First-principles data

rhombohedral ordered Sc0.5In0.5N (space group R-3m, no. 166)
functional: HSE
calculated largest Eg near the Fermi energy: 2.150 eV
calculated energy gap between occupied and unoccupied states: 2.150 eV

GaAl2AsSb2 (space group Cm), neutral Ga-on-As antisite, 30-atom cell
functional: GGA-PBEsol
calculated largest Eg near the Fermi energy: 0.481 eV
calculated energy gap between occupied and unoccupied states: 0.000 eV

rhombohedral Sc2O3 (space group R-3c, no. 167)
functional: PBE0
calculated largest Eg near the Fermi energy: 6.825 eV
calculated energy gap between occupied and unoccupied states: 6.825 eV
lab value: Sc2O3 (cubic, Ia-3): band gap = 6.0 eV

monoclinic ordered Hf0.75Ti0.25S2 (space group P2/m, no. 10), neutral vacancy on the S sublattice (site 2 of 3), periodic cell with 24 atoms
functional: r²SCAN+D3(BJ)
calculated largest Eg near the Fermi energy: 1.269 eV
calculated energy gap between occupied and unoccupied states: 0.096 eV